Calculated properties

crystal, space group, method, enthalpy of formation [eV/atom]
BeCd3SeTe3, Cm, r²SCAN, -0.5